First-principles data

Crystal & System & Functional & Remark & Result \\
\hline
monoclinic (P21/c) ZrO2 with Si on 6.25% of the cation sites, with the dopants filling adjacent cation planes in turn, normal to the polar phase's b axis & stress-free, Zr30Si2O64 cell & r²SCAN+rVV10 & the monoclinic phase is strongly distorted & effective coordination number of silicon 4.9; mean interatomic distance from Si to its bonded neighbors 1.769 Å; effective coordination number of zirconium 6.4; mean interatomic distance from Zr to its bonded neighbors 2.128 Å; effective coordination number of oxygen 3.1; mean interatomic distance from O to its bonded neighbors 2.083 Å \\
antipolar Pbca phase of HfO$_{2}$ with 6.25% Si substitution on the cation sublattice & on a (001) polar-phase template at +3% epitaxial strain, in its own energetically favored orientation, one Hf$_{30}$Si$_{2}$O$_{64}$ quasirandom configuration & r²SCAN+rVV10 & - & effective coordination number of silicon 3.9; mean interatomic distance from Si to its bonded neighbors 1.679 Å; effective coordination number of hafnium 6.6; mean interatomic distance from Hf to its bonded neighbors 2.148 Å; effective coordination number of oxygen 3.1; mean interatomic distance from O to its bonded neighbors 2.088 Å \\
Hf$_{0.5}$Zr$_{0.5}$O$_{2}$:Si (Pca2₁, Si on 6.25% of cation sites) & (001) growth plane, -2% biaxial strain, disorder represented by a single quasi-random Hf$_{15}$Zr$_{15}$Si$_{2}$O$_{64}$ supercell & r²SCAN+rVV10 & - & effective coordination number of silicon 4.9; mean interatomic distance from Si to its bonded neighbors 1.738 Å; effective coordination number of hafnium 6.5; mean interatomic distance from Hf to its bonded neighbors 2.108 Å; effective coordination number of zirconium 6.6; mean interatomic distance from Zr to its bonded neighbors 2.121 Å \\